Simulation summary

Crystal, Symmetry, Case, Functional, Remark, Result, experiment
VMoNi4, C2/m, "(110) surface, 7.4 Å film", DFT (PBE), -, electron work function 4.58 eV, -
SiH, P-3m1, "sheet, 3 layers", r2SCAN meta-GGA, -, calculated energy gap 2.33 eV, -
cubic cobalt (Co), Fm-3m, "(001) surface, thickness t = 6.9 Å", DFT-LDA, -, "near-Fermi-level density of states (DOS, window half-width ≈ 0.2 eV) 1.324 states/eV per atom; spin polarization near the Fermi level -70.59 %; largest on-site spin moment 1.757 μ_B", -
hexagonal titanium dioxide (TiO2), P6_222, -, DFT (PBE), doubtful, hole effective mass (harmonic mean over directions) 1.723 m₀, "TiO2 (anatase, I41/amd): hole mass 0.8 m_e"
beta-titanium trichloride, -, -, rev-vdW-DF2, doubtful, "near-Fermi-level density of states (DOS, window half-width ≈ 0.4 eV) 0.491 states/eV per atom", -
rhombohedral MgZnSiGeO6, R3, -, r2SCAN meta-GGA, -, ΔH_mix relative to MgZnGe2O6 (R3) and MgZnSi2O6 (R3) 6.005 meV per atom, -
orthorhombic LuSc2TaO7, C222_1, -, DFT (PBEsol), -, formation energy per atom -3.42 eV atom⁻¹, -
orthorhombic NbWMo2S8, Pmm2, "neutral W_i, calculated in a cell of 24 atoms", optB88-vdW, -, "near-Fermi-level density of states (DOS, window half-width ≈ 0.4 eV) 0.216 states/eV per atom", -
tetragonal Li2SrGeS4, I-42m, "Sb_Ge, +0.8% biaxial strain in the (001) plane, 1/4 doping", DFT (PBE), doubtful: it includes the strain energy of another functional's geometry, energy of substitution 1.96 eV, -
In3GaPAs3, Pm, "neutral Ga-on-As antisite (site 3 of 3), 32-atom cell", DFT (PBE), -, mean radial displacement of the defect's first coordination shell (positive outward) 0.001 Å; largest displacement of a host atom 0.217 Å, -
tetragonal HfZrSn2O8, I-4, -, MACE-MPA-0 (machine-learned potential), -, cell volume per atom 11.8 Å^3/atom, -
wurtzite InN, P63mc, "(11-20) surface, 8.8 Å film", LAK, doubtful: it includes the strain energy of another functional's geometry, E_surf 1.55 J m-2, -